compound; space group; system; theory; result; measured
AgNbO3; Cmcm; +0.5% uniaxial strain along [001]; DFT-PBEsol; "cell parameter a 7.735 Å; unit-cell edge length b 7.811 Å; unit-cell parameter c 7.884 Å; volumetric mass density 6.938 g/cm3; average nearest-neighbor distance ⟨d_NN⟩ 2.078 Å; minimum distance from Ag to its nearest neighbors 2.351 Å"; unstrained AgNbO3 (phase not stated): density = 6.8 g/cm³ (theoretical (X-ray) density)
orthorhombic Sm2MnSbO7; Imma, no. 74; -; PBE+U; volume per atom 13.1 Å³/atom; -